Calculated properties

Calculations on cubic vanadium nitride (100) on a rhombohedral Ba3P2O8(0001) substrate with r2SCAN+rVV10 (remark: this method failed a lab check: work of separation) yield a separation work of 0.434 J m-2.
Calculations on an orthorhombic BaB2Se6(001)/rhombohedral Ca2PI(10-11) stack with r2SCAN+rVV10 with HSE06 band edges yield a hole barrier from the film into the substrate of -1.58 eV and an electron barrier from the substrate into the film of -1.31 eV.
Calculations on an InP0.125As0.875/In0.8125Ga0.1875As0.125P0.875 heterostructure (substrate: InP(001)) with HSE06 + SOC yield an electron barrier from the first layer into the second layer of 0.402 eV, a hole barrier from the first layer into the second layer of 0.410 eV, a calculated band gap E_g of the first layer of 0.447 eV and a calculated band gap E_g of the second layer of 1.26 eV.
Calculations on an orthorhombic zirconium digermanide (010)/tetragonal strontium molybdate (001) Schottky contact with r2SCAN+rVV10 with HSE06 band edges (remark: this method failed a lab check: a barrier's change between two metals on one substrate) yield an n-type barrier height of 0.505 eV and a p-type barrier height of 4.68 eV.
Calculations on a cubic gold(100)/cubic SnF3(100) Schottky contact with r2SCAN+rVV10 with HSE06 band edges (remark: this method failed a lab check: a barrier's change between two metals on one substrate) yield an n-type barrier height of 1.37 eV and a p-type barrier height of 2.60 eV.
Calculations on a tetragonal zinc antimonate (100)/cubic germanium(100) stack with r2SCAN+rVV10 with HSE06 band edges yield a hole barrier from the film into the substrate of -2.68 eV and an electron barrier from the substrate into the film of -0.537 eV.
With HSE06 with r2SCAN's spin-orbit shift, we obtain for a vertical magnesium iodide/PbBi2Te4 heterostructure of monolayers a calculated band gap E_g of the top layer of 4.25 eV.
Calculations on a CuZn(110)/dimolybdenum carbide (110) (ζ-Fe2N structure) stack with r2SCAN+rVV10 yield an ideal work of separation (W_sep) of 3.20 J m-2, a work of adhesion (capped at twice the metal surface energy) of 3.20 J m-2, a wetting angle of 10.3 ° and a film–substrate separation of 1.86 Å.